Calculated properties

Crystal, Case, Theory, Force pulling the Si back (at 34.25 fs) [eV/Å], Force pulling the Si back (at 42.48 fs) [eV/Å], Force pulling the Si back (at 50.21 fs) [eV/Å], Force pulling the Si back (at 60.47 fs) [eV/Å], Force pulling the Si back (at 71.51 fs) [eV/Å]
α-cristobalite SiO2(101) with 4.9 × 10¹⁴ F atoms/cm², "recoil ejection of Si from the surface, single recoil event of 32.23 eV, Si knocked outward at 0° to the surface normal, starting 2.44 Å below the highest atom, 4 Si-O bonds to the substrate, 1.63 nm² supercell at 0 K", r²SCAN molecular dynamics, 4.00, 2.43, 1.73, 0.91, 0.47